{"compound": "amorphous La44Hf25Pb20Si11 oxide", "method": "r²SCAN+rVV10", "remark": "a learned potential made the glass", "density [g/cm³]": 7.097, "Young's modulus [GPa]": 75.5, "mean coordination of the cations": 5.79, "mean bond length [Å]": 2.306, "formation energy [eV/atom]": -3.26}
{"compound": "a-Ge–Te (16 at.% Ge and 84 at.% Te)", "method": "a learned potential", "density [g/cm³]": 5.464, "number density [atoms/nm³]": 27.70, "mean coordination": 2.568}
{"compound": "a-Ta-Si-La-O-N (cation ratio Ta:Si:La = 37:35:28, N/(N+O) = 0.4)", "method": "a learned potential", "density [g/cm³]": 6.142, "number density [atoms/nm³]": 70.64, "mean coordination of the cations": 5.469}
{"compound": "a-Ta0.52Pb0.48Ox", "method": "r²SCAN+rVV10", "remark": "a learned potential made the glass", "density [g/cm³]": 8.053, "Young's modulus [GPa]": 44.5, "mean coordination of the cations": 5.52, "mean bond length [Å]": 2.223, "formation energy [eV/atom]": -2.45}
{"compound": "amorphous Si30Zn30Sn20W20 oxide", "method": "r²SCAN+rVV10", "remark": "a learned potential made the glass", "density [g/cm³]": 4.962, "Young's modulus [GPa]": 72.1, "mean coordination of the cations": 4.62, "mean bond length [Å]": 1.876, "formation energy [eV/atom]": -2.20}
{"compound": "a-Ge–Sb–Se–S (16 at.% Ge, 45 at.% Sb, 21 at.% Se and 18 at.% S)", "method": "r²SCAN+rVV10", "remark": "a learned potential made the glass", "density [g/cm³]": 5.095, "Young's modulus [GPa]": 27.7, "mean coordination": 2.84, "mean bond length [Å]": 2.628, "formation energy [eV/atom]": -0.0709}
{"compound": "a-Ta0.34Bi0.25Ti0.25Zr0.16Ox", "method": "r²SCAN+rVV10", "remark": "a learned potential made the glass", "density [g/cm³]": 7.095, "Young's modulus [GPa]": 99.8, "mean coordination of the cations": 5.93, "mean bond length [Å]": 2.093, "formation energy [eV/atom]": -2.87}
{"compound": "amorphous Si70Y30 oxynitride with 70% N", "method": "r²SCAN+rVV10", "remark": "a learned potential made the glass", "density [g/cm³]": 3.734, "Young's modulus [GPa]": 153, "mean coordination of the cations": 4.69, "mean bond length [Å]": 1.988, "formation energy [eV/atom]": -1.90}
{"compound": "amorphous Ti91Bi9 oxide", "method": "r²SCAN+rVV10", "remark": "a learned potential made the glass", "density [g/cm³]": 4.477, "Young's modulus [GPa]": 116, "mean coordination of the cations": 5.72, "mean bond length [Å]": 1.984, "formation energy [eV/atom]": -3.15}
{"compound": "Fe–Co–B–C metallic glass (66 at.% Fe, 8 at.% Co, 17 at.% B and 9 at.% C)", "method": "r2SCAN meta-GGA", "remark": "a learned potential made the glass", "density [g/cm³]": 7.331, "mean coordination": 11.7, "mean bond length [Å]": 2.429, "formation energy [eV/atom]": 0.0884}
{"compound": "amorphous Sn65In25Ga10 oxide", "method": "r²SCAN+rVV10", "remark": "a learned potential made the glass", "density [g/cm³]": 6.595, "Young's modulus [GPa]": 126, "mean coordination of the cations": 5.75, "mean bond length [Å]": 2.078, "formation energy [eV/atom]": -1.78}
{"compound": "Fe–Co–B metallic glass (58 at.% Fe, 10 at.% Co and 32 at.% B)", "method": "r2SCAN meta-GGA", "remark": "a learned potential made the glass", "density [g/cm³]": 7.205, "mean coordination": 11.7, "mean bond length [Å]": 2.382, "formation energy [eV/atom]": -0.0261}
{"compound": "amorphous Ge9S50Se41", "method": "r²SCAN+rVV10", "remark": "a learned potential made the glass", "density [g/cm³]": 3.160, "Young's modulus [GPa]": 10.6, "mean coordination": 2.18, "mean bond length [Å]": 2.231, "formation energy [eV/atom]": 0.00552}
{"compound": "Fe–Cu–B metallic glass (77 at.% Fe, 8 at.% Cu and 15 at.% B)", "method": "r2SCAN meta-GGA", "remark": "a learned potential made the glass", "density [g/cm³]": 7.498, "mean coordination": 12.2, "mean bond length [Å]": 2.498, "formation energy [eV/atom]": 0.0914}
{"compound": "amorphous Si38B37Na25 oxide", "method": "r²SCAN+rVV10", "remark": "a learned potential made the glass", "density [g/cm³]": 2.245, "Young's modulus [GPa]": 45.5, "mean coordination of the cations": 4.06, "mean bond length [Å]": 1.818, "formation energy [eV/atom]": -2.68}
{"compound": "a-Sb–Te (38 at.% Sb and 62 at.% Te)", "method": "r²SCAN+rVV10", "remark": "a learned potential made the glass", "density [g/cm³]": 5.920, "Young's modulus [GPa]": 21.8, "mean coordination": 2.63, "mean bond length [Å]": 2.904, "formation energy [eV/atom]": 0.00246}